When the gas-phase oxidative addition Pt(CH3)2(cod) + PH3 → PtH(CH3)2(PH2)(cod) (cod: 1,5-cyclooctadiene) is calculated with ωB97X-D3(BJ) (remark: a species has a lower, rearranged form; the path may end in a higher isomer of the product), the P–H distance in the product (broken bond) is 4.02 Å, the MBO(P···H) for the cleaved bond in the product is 0.11, the new Pt–P bond length in the product is 2.44 Å, the MBO of the newly formed Pt–P bond in the product is 0.83, the new Pt–H bond length in the product is 1.60 Å and the MBO of the newly formed Pt–H bond in the product is 0.73.

We ran ωB97X-D3(BJ) on the gas-phase oxidative addition Rh(EtCp)(CO) + PH3 → RhH(EtCp)(PH2)(CO) and found that its P–H distance in the product (broken bond) is 2.54 Å, its MBO(P···H) for the cleaved bond in the product is 0.06, its new Rh–P bond length in the product is 2.33 Å, its MBO of the newly formed Rh–P bond in the product is 0.94, its new Rh–H bond length in the product is 1.55 Å and its MBO of the newly formed Rh–H bond in the product is 0.83.

We ran ωB97X-D3(BJ) on the transition state of the gas-phase oxidative addition Ru(dmbd)(CO)2 + PH3 → RuH(dmbd)(PH2)(CO)2 (singlet path, step 2 of 2; dmbd: 2,3-dimethylbutadiene) and found that its P-H internuclear distance for the bond broken in going from reactants to products is 2.10 Å, its MBO(P–H) for the bond broken during the reaction is 0.25, its r(Ru–P) for the bond made in the reaction is 2.45 Å, its Mayer bond order of the Ru–P bond formed in the reaction is 0.79, its r(Ru–H) for the bond made in the reaction is 1.60 Å and its Mayer bond order of the Ru–H bond formed in the reaction is 0.62.

When the transition state for gas-phase oxidative addition of PH3 to Ni(CO)3 to give NiH(PH2)(CO)3 (singlet path, step 2 of 2) is calculated with ωB97X-D3(BJ), the P-H internuclear distance for the bond broken in going from reactants to products is 3.02 Å, the MBO(P–H) for the bond broken during the reaction is 0.00, the r(Ni–P) for the bond made in the reaction is 2.37 Å, the Mayer bond order of the Ni–P bond formed in the reaction is 0.69, the r(Ni–H) for the bond made in the reaction is 1.45 Å and the Mayer bond order of the Ni–H bond formed in the reaction is 0.73.